DFT results

## gas-phase reaction HfCl3(NHiPr) → HfCl3 + NHiPr
ωB97M-V//PBE0-D3(BJ) results
remark: not checked against measurements
DH_298 (bond dissociation enthalpy): 428.8 kJ/mol
Gibbs free energy of reaction at 298 K and 1 bar: 373 kJ/mol
Gibbs free energy of reaction at 500 K and 1 bar: 333 kJ/mol
Gibbs free energy of reaction at 700 K and 1 bar: 294 kJ/mol

## InGaZnO4 (amorphous, low density, 5.24 g/cm³), Zn atom (bonded to 4 O; 3.78 Å from the defect) at interstitial H (charge -1; as H on metal; nearest metals Zn at 1.6 Å, Zn at 1.8 Å, Zn at 3.3 Å, Ga at 3.4 Å and Ga at 3.7 Å)
r2SCAN meta-GGA results
remark: not checked against measurements; a learned potential made the glass; usually not the lowest form at this charge; without the cell's charged background, about 0.2 eV higher per unit of positive charge; with the core hole its sign may differ
initial-state Zn 1s core-level binding energy shift relative to the Zn average in the defect-free film: 0.04 eV
initial-state Zn 1s core-level shift (CLS) from the same atom's binding energy in the pristine structure: 0.03 eV

## the aqueous cleavage of the Si-H bond of Si-H at a corner of a ten-atom cage cut from silicon and capped with H, as on a (111) face (a cluster model of silicon) by water, 3 further explicit waters, in pure water, associative path
r²SCAN-D4/SMD//B3LYP-D4 results
remark: this method missed its lab check; the change with temperature is unreliable
log₁₀(k_TST/s⁻¹) per bond (pure H₂O, 80 °C): -7.1
log₁₀(k_TST/s⁻¹) per bond (pure H₂O, 160 °C): -5.0

## a-Al2O3 (7.2 OH/nm²), reaction C4H12NOSi* + H* → C4H13NOSi at a full inhibitor layer of bis(dimethylamino)dimethylsilane (bound by SiMe2(NMe2)2 + H* → SiC4H12N* + C2H7N; 1.8 per nm²), 1.11 nm² cell
transition-state theory on rev-vdW-DF2//r²SCAN+rVV10 results
remark: r2SCAN+rVV10 missed its lab check on layers' densities and losses; one patch of a glass that a learned potential made; the slab has a lower form
Arrhenius parameter E_a for the forward rate constant at 250 °C: 0.27 eV
decadic logarithm of the rate constant for the forward step in s⁻¹ at 250 °C: 10.3
log10 k_r (reverse reaction, k_r in s⁻¹) at 250 °C: 12.7
E_A (Arrhenius) for volatile product desorption at 250 °C: 1.15 eV
log10 of the desorption rate constant of the gaseous product in s⁻¹ at 250 °C: 7.8

## gas-phase electron–GeFBr2 collision process yielding the GeBr2⁺ fragment ion, a neutral F atom and 2 free electrons
CCSD(T)//ωB97X-D3(BJ) results
remark: not checked against measurements
thermodynamic threshold energy at 0 K: 12.93 eV

## CH3N(CH3)CH2C(CH3)O* → CH3N(CH3)CHC(CH3)O* + H* step on the Ni-terminated δ-Ni2Si(100) slab (axes b < a < c)
harmonic transition-state theory on RPBE//rev-vdW-DF2 results
log10 of the forward rate constant in s⁻¹ at 200 °C: 6.2
log10 of the forward rate constant in s⁻¹ at 300 °C: 7.6
log10 of the forward rate constant in s⁻¹ at 400 °C: 8.6
log10 of the reverse rate coefficient in s⁻¹ per surface site at 300 °C, for unit coverages of the reacting species: 8.2
log10 of the fraction of gas-phase collisions with the surface that lead to reaction at 300 °C: -8.4

## monoclinic hafnium oxide (P2_1/c, monoclinic), oxygen divacancy, charge -3, spin 1/2, on the O site with 4 Hf at a mean 2.20 Å and the O site with 4 Hf at a mean 2.20 Å, about Ci symmetry, nucleus: O with 3 Hf at 2.03 to 2.12 Å, 5.14 Å from the atom with the most spin, mean of 2 alike
r²SCAN on HSE06 geometries results
remark: in a test radical the isotropic part was over 25% off the all-electron value
¹⁷O isotropic hyperfine coupling constant: -3.07 MHz
A_dip(¹⁷O) (A∥ = A_iso + 2A_dip): -0.65 MHz

## near-interface H_i at the Al0.25Ga0.75N(0001)/Al2O3 interface, 3.8 Å into the amorphous Al2O3 from interface 1, the Ga face, (0001), of Al0.25Ga0.75N against Al2O3, bonded to 1 O at charge +1, bonded to 2 Al at charge -1, Fermi level at the VBM of Al0.25Ga0.75N, against H2 molecules
r2SCAN meta-GGA results
remark: one site in one model; its depth differs with its charge; not checked against measurements
formation energy of the defect with charge q = +1: -1.66 eV

## the gas-phase dissociation ZnEt(NEtMe)⁻ → ZnEt⁻ + NEtMe
ωB97M-V//ωB97X-D3(BJ) results
remark: not checked against measurements; the ion is at best metastable
D(0 K): 1.81 eV

## reaction SnHBr⁺(g) → SnH(g) + Br⁺(g)
ωB97M-V//ωB97X-D3(BJ) results
remark: not checked against measurements
D(0 K): 6.00 eV

## gas-phase dissociative ionization e⁻ + i-Si4H10 → Si(SiH3)3 + H⁺ + 2 e⁻
CCSD(T)//ωB97X-D3(BJ) results
remark: not checked against measurements
thermodynamic threshold energy at 0 K: 17.17 eV

## MgO (Fm-3m), interstitial N, in the lowest form on its migration path
HSE06 hybrid DFT results
remark: the supercell may bias an open shell's anisotropy; not checked against measurements
minimum eigenvalue of the elastic dipole tensor P(q = +1), electron chemical potential at the VBM (positive for a defect that expands the host): 13.2 eV
intermediate principal value of the elastic dipole tensor (positive = expansive) for charge state +1, Fermi level at the VBM: 13.2 eV
largest principal value of the elastic dipole tensor in charge state +1 with the Fermi level at the VBM (positive for lattice expansion): 20.4 eV